With SOGGA, we obtain for 1T-HfTe2 [P-3m1, #164] a density of states within about 0.4 eV of the Fermi level of 0.275 states/eV per atom.
With MACE-MPA-0 (machine-learned potential), we obtain for NiAu2 [C2/m] (remark: without LO-TO splitting) a highest zone-center phonon of 199 cm-1.
Calculations on a (110) slab of Nb1 Ti8 [I4/mmm, #139] (12.3-Å-thick slab) with HSE06 yield a calculated band gap of 0.00 eV.
With MACE-MPA-0 (machine-learned potential), we obtain for La1 O2 Y1 [R-3m, #166] a volume of 21.2 Å³/atom.
With PBEsol, we obtain for the (010) surface of Sn2BiSbSe5 [Cm] (11.7 Å film) an electron affinity of 3.95 eV.
Calculations on neutral barium on the sodium site (8-fold site) in Ba6 N1 Na16 [Im-3m, #229] (periodic cell with 46 atoms) with r2SCAN yield a mean outward shift of the defect site's first shell of neighbours of 0.180 Å and a largest shift of a host atom of 0.205 Å.
With PBEsol, we obtain for Sc6 Se5 Zn1 [C2/m, #12] a formation energy of -1.46 eV/atom.
Calculations on a neutral oxygen monovacancy (4-fold site) in Bi2 Li1 O6 Ru1 [P21/c, #14] (40-site supercell, all Δμ = 0 relative to the elemental phases) with MACE-MPA-0+D3(BJ) (machine-learned potential) (remark: not the ground state) yield a formation energy of 2.86 eV.